Simulation summary

Q: What does r2SCAN50 give for MgCd4BeS3Te3 [Cm] (remark: doubtful: it includes the strain energy of another functional's geometry)?
A: The Cd5BeS3Te3–Mg5BeS3Te3 mixing energy (Cm endmembers as reference) is 1.789 meV per atom.